CdBeGeS2O2 (C2) was studied in r2SCAN+D3(BJ), where its m_e* equals 0.27 m0. Within PBEsol, MAX-phase GaNb2C (+1.2% biaxial strain parallel to (11-20)) (remark: without LO-TO splitting) is found to have an ω_max(Γ) of 658 cm^-1. Within PBEsol, CaPd2 (Imma) is found to have a mean density of states in a window of roughly ±0.2 eV centred on E_F of 0.562 states/eV per atom. Within PBEsol, HgCd4SeTe4 (I-4) (remark: without LO-TO splitting) is found to have an ω_max(Γ) of 174 cm^-1. Sc2SiGeO7 (Cm) (-1.5% biaxial strain parallel to (001)) was studied in rigid-ion Morse (force field), where its volume per atom equals 11.9 Å^3/atom. Within r2SCAN, Au2AsPSe8 (C2) (remark: doubtful) is found to have a ⟨ε_∞⟩ of 10.38 and a long-wavelength index of refraction (isotropic average) of 3.222. CoVAs (P4/nmm) was studied in PET-OMat-S (machine-learned potential), where its arithmetic mean of the Voigt and Reuss shear moduli equals 33.35 GPa, its Hill-averaged Young's modulus equals 92.45 GPa, its elastic tensor component C11 equals 136.7 GPa, its elastic tensor component C12 equals 117.8 GPa, its elastic tensor component C13 equals 122.0 GPa and its elastic tensor component C33 equals 293.6 GPa. AgSnGaF6 (P3) (-3% biaxial strain in the (0001) plane) was studied in RS-DDH, where its theoretical electronic band gap equals 6.27 eV.